Simulation summary

transition-state theory on RPBE run on Mo/Co(0001) (single adatom, B step, triangular microfacet) (remark: the same calculation in r2SCAN+rVV10 missed its lab check on barriers; the search for paths was incomplete; a saddle lies slightly off the traced path) finished: adatom jump rate per path on the terrace at 25 °C = 6.8e+07 s⁻¹, adatom jump rate per path on the terrace at 100 °C = 5.9e+08 s⁻¹, adatom jump rate per path on the terrace at 250 °C = 6.9e+09 s⁻¹, adatom jump rate per path on the terrace at 400 °C = 2.7e+10 s⁻¹